Calculated properties

| compound | space group | functional | largest unsigned sphere-projected magnetic moment among neptunium sites [Bohr magnetons] |
|---|---|---|---|
| K3MgNp2O9 | P-3m1 | HSE06 | 0.98 |